At the TASK level, In₂Al₂AsN₃ in P3m1 shows a density of states within about 0.2 eV of the Fermi level of 0.128 states/eV per atom.
At the PBEsol level, the Al-La compound AlLa₂ in P4/mmm (using the MgLa₂ cell parameters) shows a density of states within about 0.2 eV of the Fermi level of 1.096 states/eV per atom, a Drude plasma energy (mean over directions) of 3.004 eV, a Drude plasma energy (in the basal plane) of 3.177 eV, a Drude plasma energy (along c) of 2.624 eV, a resistivity times mean free path, ρλ (mean over directions) of 20.23 10⁻¹⁶ Ω m² and a resistivity times mean free path, ρλ (in the basal plane) of 18.28 10⁻¹⁶ Ω m².
According to BEEF-vdW, the Y-Zn-In compound Y₂Zn₆In in P3̄m1 has a density of states within about 0.2 eV of the Fermi level of 0.603 states/eV per atom.
According to r2SCAN, TiGeSi in Fdd2 has a density of states within about 0.2 eV of the Fermi level of 0.341 states/eV per atom, a Drude plasma energy (mean over directions) of 5.144 eV and a resistivity times mean free path, ρλ (mean over directions) of 13.16 10⁻¹⁶ Ω m².
According to PBEsol, Cr3N in P6322 has a density of states within about 0.2 eV of the Fermi level of 0.934 states/eV per atom.
At the HSE06 level, In₂Ga₂SbN₅ in R3m shows a density of states within about 0.2 eV of the Fermi level of 0.231 states/eV per atom.
According to HSE06, SrSn5 in P6/mmm has a density of states within about 0.2 eV of the Fermi level of 0.393 states/eV per atom.
At the LDA (VWN) level, Ba3ZnO in Pm-3m shows a density of states within about 0.2 eV of the Fermi level of 1.060 states/eV per atom.
According to HSE06, Ga₃AlAsSb₃ in P3m1 has a density of states within about 0.2 eV of the Fermi level of 0.018 states/eV per atom.
At the r2SCAN level, the cesium gold cadmium iodide Cs₂AuCdI in P4/nmm shows a density of states within about 0.2 eV of the Fermi level of 0.277 states/eV per atom.
At the r2SCAN level, the Ba-Ca-Pd-Ga compound BaCaPdGa in R3m shows a density of states within about 0.2 eV of the Fermi level of 0.936 states/eV per atom, a Drude plasma energy (mean over directions) of 3.447 eV, a Drude plasma energy (in the basal plane) of 3.718 eV, a Drude plasma energy (along c) of 2.830 eV, a resistivity times mean free path, ρλ (mean over directions) of 18.74 10⁻¹⁶ Ω m² and a resistivity times mean free path, ρλ (in the basal plane) of 15.71 10⁻¹⁶ Ω m².
According to MS1, the lanthanum aluminum germanide LaAlGe in P6̄m2 has a density of states within about 0.2 eV of the Fermi level of 0.181 states/eV per atom.
According to optB88-vdW, the cobalt silicide CoSi in Pnma ((001) biaxial strain, ε = +1.2%) has a density of states within about 0.2 eV of the Fermi level of 0.701 states/eV per atom, an energy relative to the unstrained cell of 3.504 meV/atom and a mean in-plane stress, positive in tension of 3.652 GPa.
According to PBEsol, TiP-type ZrAs in P6₃/mmc (P = 5 GPa) has a density of states within about 0.2 eV of the Fermi level of 0.282 states/eV per atom.
At the r²SCAN-L level, the Ba-Pd-Ag-Cd compound BaPdAgCd in R3m (using the BaPdAgIn cell parameters) shows a density of states within about 0.2 eV of the Fermi level of 0.435 states/eV per atom and a mean Fermi velocity of 6.112 10⁵ m/s.
According to TM, Hg₄S₂SeTe in C2/m has a density of states within about 0.2 eV of the Fermi level of 0.431 states/eV per atom.
At the LAK level, ScTiCu₄SiAl in P4/mmm shows a density of states within about 0.2 eV of the Fermi level of 0.337 states/eV per atom.
At the HSE12s level, the Pt-Ag-Cu compound Pt₃Ag₂Cu in P3̄m1 shows a density of states within about 0.2 eV of the Fermi level of 0.306 states/eV per atom, a shear modulus (Hill average) of 62.62 GPa, a Young's modulus (Hill average) of 168.2 GPa, an elastic constant C11 of 319.5 GPa, an elastic constant C12 of 124.2 GPa and an elastic constant C13 of 114.5 GPa.
According to PBEsol, the Mo-W compound Mo₅W₃ in Cmmm has a density of states within about 0.2 eV of the Fermi level of 0.510 states/eV per atom.
At the PBEsol+SOC level, TiNb3 in Fm-3m shows a density of states within about 0.2 eV of the Fermi level of 1.731 states/eV per atom and a mean Fermi velocity of 4.173 10⁵ m/s.
At the vdW-DF3-opt1 level, Ti3Ru4Pt in Pmmm shows a density of states within about 0.2 eV of the Fermi level of 0.645 states/eV per atom.
At the PBEsol level, Nb3Mo3Pt2 in R32 shows a density of states within about 0.2 eV of the Fermi level of 1.135 states/eV per atom, a shear modulus (Hill average) of 99.30 GPa, a Young's modulus (Hill average) of 263.3 GPa, an elastic constant C11 of 382.2 GPa, an elastic constant C12 of 181.3 GPa and an elastic constant C13 of 199.2 GPa.
According to rMS-RPBEl, the strontium nickel phosphide SrNiP in P6̄m2 has a density of states within about 0.2 eV of the Fermi level of 0.596 states/eV per atom and a mean Fermi velocity of 4.466 10⁵ m/s.
At the LDA level, the cobalt nitride Co₈N in Fm3̄m (shear strain of +3% between the [001] and [110] directions) shows a density of states within about 0.2 eV of the Fermi level of 1.221 states/eV per atom, a spin polarisation near the Fermi level of -52.37 % and a largest spin moment on one atom of 1.824 μB.
At the PBEsol level, the Ti-Mo-Cu compound Ti₄MoCu₃ in P4/mmm (remark: doubtful) shows a density of states within about 0.2 eV of the Fermi level of 1.030 states/eV per atom.
At the TM level, the Ta-Mo-Ru-Co compound TaMoRu₃Co₃ in P4mm shows a density of states within about 0.2 eV of the Fermi level of 0.820 states/eV per atom.
At the SCAN level, the Ta-Nb-Cr-Mo compound TaNb₂Cr₂Mo in Cmmm ((010) biaxial strain, ε = -2.4%) shows a density of states within about 0.2 eV of the Fermi level of 0.732 states/eV per atom.
At the revTPSS level, In3AlPSb3 in P3m1 (on the lattice of In3AlPAs3) shows a density of states within about 0.2 eV of the Fermi level of 0.097 states/eV per atom.
According to LDA, Sc2C in P-3m1 (+0.5% biaxial strain in the (0001) plane) has a density of states within about 0.2 eV of the Fermi level of 0.976 states/eV per atom and a mean Fermi velocity of 2.030 10⁵ m/s.
At the r2SCAN level, the Mg-Dy-Al-Pb compound MgDyAlPb₂ in P3m1 shows a density of states within about 0.2 eV of the Fermi level of 1.261 states/eV per atom, a spin polarisation near the Fermi level of -84.49 % and a largest spin moment on one atom of 4.464 μB.
At the optB88-vdW level, 1T-SiTe2 in P-3m1 (-1% uniaxial strain along [11-20]) shows a density of states within about 0.2 eV of the Fermi level of 0.476 states/eV per atom, a mean Fermi velocity of 4.736 10⁵ m/s, an energy relative to the unstrained cell of 0.337 meV/atom and a uniaxial stress, positive in tension of -0.423 GPa.
According to HSE06, the iron copper sulfide FeCu₄S₄ in I4̄2m (+2% [001] uniaxial strain) has a density of states within about 0.2 eV of the Fermi level of 0.266 states/eV per atom, a spin polarisation near the Fermi level of 91.95 %, a largest spin moment on one atom of 3.606 μB, an energy relative to the unstrained cell of 1.278 meV/atom and a uniaxial stress, positive in tension of 1.174 GPa.